Within SevenNet-0 (machine-learned potential), Hf$_{2}$ZrSr$_{3}$O$_{9}$ [No. 123] is found to have a cell volume per atom of 14.4 Å3/atom.
Sn$_{4}$S$_{5}$Se$_{3}$ [No. 8] ((100) in-plane biaxial strain of -4.5%) was studied in DFT (PBEsol), where its cell volume per atom equals 23.1 Å3/atom.